Calculated properties

trigonal Ba3Au2Zn2P4 (P-3m1) (pressurized to 6 GPa) was studied in LDA, where its density of states within about 0.4 eV of the Fermi level equals 0.162 states/eV per atom. Within rev-vdW-DF2, TiSn2Te6 (R-3) (R3 order with 33% unlike pairs) is found to have a density of states within about 0.4 eV of the Fermi level of 0.591 states/eV per atom and an energy relative to the R-3 order with 67% unlike pairs of 1.318 meV/atom. monoclinic HfTi3Co2Au2 (Cm) was studied in MS2, where its density of states within about 0.4 eV of the Fermi level equals 0.787 states/eV per atom. Within OFR2, tetragonal ScCrO4 (I41/amd) (non-spin-polarized) is found to have a density of states within about 0.4 eV of the Fermi level of 0.766 states/eV per atom. rhombohedral Y3MoO6 (R-3) (+2% (10-10) biaxial strain) was studied in r²SCAN (remark: doubtful: a missing or small moment may come from starting with too little spin, or none), where its density of states within about 0.4 eV of the Fermi level equals 0.481 states/eV per atom, its energy relative to the unstrained cell equals 0.236 meV/atom and its mean in-plane stress, positive in tension equals 1.510 GPa. hexagonal Nb2Fe3Co (P63/mmc) (pressurized to 4 GPa) was studied in GAM, where its density of states within about 0.4 eV of the Fermi level equals 1.192 states/eV per atom, its spin polarisation near the Fermi level equals 1.29 % and its largest spin moment on one atom equals 2.548 μB. Within MS2, trigonal GeSi8C3 (P3m1) is found to have a density of states within about 0.4 eV of the Fermi level of 0.147 states/eV per atom. L12 FePd3 (Pm-3m) (alternating spin-up and spin-down (110) planes) was studied in r²SCAN, where its density of states within about 0.4 eV of the Fermi level equals 0.876 states/eV per atom, its largest spin moment on one atom equals 3.564 μB and its energy relative to the ferromagnetic start equals 101.5 meV per Fe atom. When FePd3 (Pm-3m) is measured, the ordered moment is 2.86 μB (for Fe, ordered alloy, neutron diffraction). Within r²SCAN, monoclinic Ti4MoWSe2Te10 (Cm) (-2% [010] uniaxial strain) is found to have a density of states within about 0.4 eV of the Fermi level of 0.684 states/eV per atom. tetragonal CrAg3 (I4/mmm) was studied in r²SCAN+rVV10, where its density of states within about 0.4 eV of the Fermi level equals 0.282 states/eV per atom and its largest spin moment on one atom equals 4.044 μB. Within HSE, MoCrSb4 (Cm) (+2.4% biaxial strain in the (001) plane) is found to have a density of states within about 0.4 eV of the Fermi level of 0.318 states/eV per atom and a largest spin moment on one atom of 3.582 μB. Within HSE, monoclinic Zr5TaRu8Ga2 (P2/m) (ε_biax = +2.4% in the (100) plane, all other strains zero) is found to have a density of states within about 0.4 eV of the Fermi level of 0.245 states/eV per atom, an energy relative to the unstrained cell of 26.81 meV/atom and a mean in-plane stress, positive in tension of 10.52 GPa.